Calculated properties

* amorphous InGaZnO4 of low density (5.24 g/cm³), Zn atom (bonded to 4 O at 1.92 to 2.04 Å), defect-free, quenched sample 6: r²SCAN (remark: such values missed their lab check; a learned potential made the glass) quadrupole coupling C_Q of ⁶⁷Zn -18.2 MHz, field-gradient asymmetry η 0.86